Simulation summary

HSE06 predicts that PdPtNi₂Si₄ [Pm] has a formation energy of -0.61 eV atom⁻¹.